First-principles data

crystal, space group, case, functional, remark, result
Mo3MnS8, R-3m, -, rVV10, -, formation energy -0.66 eV/atom
GeMo2SiSb2, P-4m2, -, r2SCAN+D3(BJ), -, volume 17.6 Å³/atom
Sc2PBi, P6_3/mmc, (11-20) plane strained biaxially by +1%, r²SCAN, -, strain normal to the (11-20) plane -1.077 %
ZnCdTl2F6, P4/mmm, under 2 GPa, HSE06+BSE, -, refractive index at 589 nm with excitons 1.948
Ta2AlGaB2, Pm, -, HSE, -, calculated band gap 0.00 eV
Sn3PtS7Se, R3m, -, HSE, -, calculated band gap 1.61 eV
ZnTiSi, Cmcm, -, PET-OMAD-S (machine-learned potential), -, volume 14.4 Å³/atom
Cd2Pt, Fm-3m, -, GGA-PBEsol, doubtful, density of states within about 0.4 eV of the Fermi level 0.340 states/eV per atom